Simulation summary

PBEsol ΔSCF on r2SCAN+rVV10 geometries gives a surface Mo atom (bonded to H, O and 10 Mo, and to Si of the adsorbate; 1.1 Å below the adsorbate-free surface's top heavy atom) beside reacted trisilylamine (split into H6NSi3 (on Mo and O) and 3 × H (on Mo)) on half-monolayer (2×1) phase of O in triply coordinated sites on Mo(110) (θ = 0.89 nm⁻²) (remark: its lab check passed, but had no case like this; other products may be lower) a core-level Mo 3d5/2 binding energy (from the Fermi level, calibrated to one measured line) of 227.92 eV and a core-level Mo 3d5/2 binding-energy shift (relative to the substrate's own line) of 0.02 eV.